Simulation summary

DFT-PBEsol predicts that AlB2-type MnB2 (space group P6/mmm) (+2.25% shear strain between [1-100] and [0001]) has a calculated E_gap of 0.0 eV. Experimentally, unstrained MnB2 (P6/mmm) has a band gap of 0 eV (a metal, no gap).
hybrid DFT (HSE06) gives spinel Ni₂GeO₄ a maximum site-projected spin moment of 1.712 μ_B and a median of the optical transition energies of 11.35 eV. When it is measured, the ordered moment is 2.2 μB (cubic, for Ni, 4.2 K).
PET-OMat-S (machine-learned potential) predicts that tetragonal B₄P₃As (space group #121) (-3% uniaxial strain along [001]) has a volume per atom of 12 A^3/atom.
DFT (r2SCAN) gives triclinic ordered KSbS₀.₅Se₁.₅ (space group #1) a volume per atom of 33 A^3/atom.
DFT (r2SCAN) predicts that orthorhombic Pb₃SnS₄ (space group #65) has a longest S–X distance (X = first-shell neighbor) of 3.002 Å.
vdW-DF-cx gives tetragonal ScPb₂TaO₆ (space group #123) (remark: doubtful) an average electron effective mass of 0.44 m_0.
DFT (r2SCAN) gives orthorhombic Fe₂Co₃Pt₂Ni (space group #25) a lattice parameter a of 2.847 Å, a cell parameter along the b axis of 5.654 Å, a unit-cell edge length c of 6.129 Å, a ρ of 12.41 g/cm^3 and a ⟨dNN⟩ of 2.473 Å.
PET-OMat-S (machine-learned potential) predicts that tetragonal NbCu₂Al (space group #123) has a lowest zone-centre optic mode frequency (negative when imaginary) of 149.0 cm⁻¹.
SevenNet-0 (machine-learned potential) gives tetragonal Li₂YbYF₈ (space group #82) a lowest zone-centre optic mode frequency (negative when imaginary) of 92.13 cm⁻¹.
DFT (r2SCAN) predicts that GdY3Cu2O8 (space group Amm2) (+2% uniaxial strain along [010]) has a magnetization M of 0.5 Bohr magnetons per atom.
DFT-PBEsol gives tetragonal ordered AlTe₀.₅S₀.₅ (space group #123) an incompressibility of 67 GPa.
DFT-PBEsol predicts that tetragonal CoRh₄ (space group #87) (on the lattice of IrRh4) has a C13 of 150.9 GPa, a C33 of 332.0 GPa, a C44 of 161.4 GPa, a maximum site-projected spin moment of 1.754 μ_B, a Voigt-Reuss-Hill Poisson ratio ν_VRH of 0.246 and a longitudinal acoustic velocity (polycrystalline average) of 5.789 km s⁻¹.
DFT (r2SCAN) predicts that orthorhombic FeCu₃ (space group #63) has a volume per atom of 12 A^3/atom.
WC predicts that trigonal ordered MgS₀.₆₂₅Se₀.₂₅Te₀.₁₂₅ (space group #156) has a directional harmonic mean hole mass ⟨1/mh*⟩⁻¹ of 0.453 m_0.
MACE-MPA-0 (machine-learned potential) predicts that tetragonal HfZrSnO₆ (space group #107) (remark: without LO-TO splitting) has a highest-frequency Γ mode without LO–TO splitting of 681 cm⁻¹.
rVV10 predicts that rhombohedral NpO₂F₂ (space group #166) (+3% uniaxial strain along [11-20]) has a magnetization M of 0.2 Bohr magnetons per atom.